Simulation summary

At the HSE06 level, Ta$_{\mathrm{i}}$ in beta-trisilicon tetranitride (charge +2, spin 3/2, about S6 symmetry, nucleus: N with 3 Si at 1.77 to 1.79 Å and 1 Ta at 2.37 Å, 2.37 Å from the atom with the most spin, mean of 6 alike) shows an isotropic ¹⁴N hyperfine coupling a of -0.66 MHz, an axial ¹⁴N hyperfine coupling b (A∥ = a + 2b) of -0.24 MHz, a quadrupole coupling eQVzz/h of ¹⁴N of -1.19 MHz, a field-gradient asymmetry η of 0.22, a net spin on the atom (in its Voronoi cell) of 0.041 electrons and a net s spin on the atom (in its PAW sphere) of -0.001 electrons.
According to optB88-vdW//rev-vdW-DF2, the surface reaction Al(CH$_3$CH(CH$_2$)CH$_3$)F(ads) → AlF(ads) + CH$_3$CH(CH$_2$)CH$_3$(ads) on CoAl(110) with Al/Co termination (remark: this method puts whole depositions too far uphill) has a reaction energy (each species adsorbed separately) of -0.10 eV.
According to PBE0-D3(BJ), the gas-phase reaction ScCl3(CO) → ScCl3 + CO (remark: not checked against measurements) has a bond dissociation enthalpy at 298 K of 66.4 kJ/mol and a reaction entropy at 298 K and 1 bar of 132 J/(mol K).
At the binary-encounter-Bethe (BEB) theory on Hartree-Fock orbitals with an ωB97M-V threshold level, gaseous GeCl3(OiPr) (name: trichloro(isopropoxy)germane) (remark: not checked against measurements) shows an electron-impact ionization rate coefficient (Maxwellian electrons, kT = 2 eV) of 2.1e-16 m³/s, an electron-impact ionization rate coefficient (Maxwellian electrons, kT = 3 eV) of 2.4e-15 m³/s, an electron-impact ionization rate coefficient (Maxwellian electrons, kT = 5 eV) of 2e-14 m³/s and an electron-impact ionization rate coefficient (Maxwellian electrons, kT = 10 eV) of 1.2e-13 m³/s.